Crystal, Case, Theory, Remark, gas-phase electronic energy term in the Gibbs free energy barrier ΔG‡ at 25 °C [kJ/mol], "Solvation part of ΔG_act (continuum model, T = 25 °C) [kJ/mol]", ΔZPVE term in ΔG‡ (25 °C) [kJ/mol], Thermal contribution to the activation enthalpy (excluding zero-point energy) at 25 °C [kJ/mol], −TΔS‡ at 25 °C [kJ/mol]
the aqueous cleavage of the Si-Si bond of Si(SiH3)2(OH)-SiH3 (a cluster model of silicon) by OH⁻ with N(CH3)4⁺, "3 further explicit waters, etchant at 1 mol/L, its parts already together, associative path", ωB97M-V/SMD//B3LYP-D4, this method missed its lab check, 61.0, -16.1, -0.8, -5.5, 11.9
the aqueous oxidation of the Si-Si bond of Si(SiH3)2(OH)-SiH3 (a cluster model of silicon) by HO2⁻, "no further explicit waters, etchant at 1 mol/L, multistep oxidation", ωB97M-V/SMD//B3LYP-D4, "this method missed its lab check; with so few waters the separated reactants lie too high, so the etchant seems too reactive", 42.7, -10.5, 0.8, -2.1, 7.3